First-principles data

GeSi3 (space group Cm), +1.5% uniaxial strain along [100]; DFT (PBEsol); directionally averaged hole effective mass (harmonic mean): 0.179 mₑ; elastic strain energy: 2.188 meV/atom; applied uniaxial stress (σ > 0 for tension): 2.240 GPa
GaS (space group P-6m2), +3% biaxial strain in the (0001) plane, other dimensions held; PBE+D3(BJ); average distance from each atom to its closest neighbor: 2.375 Å; smallest first-neighbour distance of gallium: 2.374 Å; longest Ga bond length in the first coordination shell: 2.457 Å
Ge4SSeTe2 (space group Pm); HSE06@PBE; computed band gap: 0.64 eV
NbAlC2 (space group P63mc); DFT (PBE) (remark: doubtful); mean bond length between the Al site and its 4 nearest neighbours: 2.061 Å